When cubic Hg3S2F2 in #199 is calculated with r2SCAN, the bulk elastic modulus is 40 GPa.